crystal; system; theory; remark; solution energy (taking up rutile SnO2 and giving off monoclinic ZrO2) [eV per Sn]; doping-induced change in the vacuum level difference (dopant-side surface minus opposite surface) [eV]
t-ZrO2 (101) slab in vacuum (P42/nmc, 6 cation layers); indexed on a 3.6 × 3.6 × 5.2 Å cell, clean surfaces, 1 Sn substituting for Zr per 45 Å² cell, dopants in the subsurface cation layer; r2SCAN+rVV10; not checked against measurements; 0.414; 0.02